Computed values

Crystal; Space group; Theory; Remark; Result
tetragonal barium titanate; -; PBEsol; doubtful; harmonic average of the effective mass of holes over crystal directions 1.156 m0
Ge₂MgO₆Zn; R3; PET-OMAD-S (machine-learned potential); -; atomic volume 9.9 Å³/atom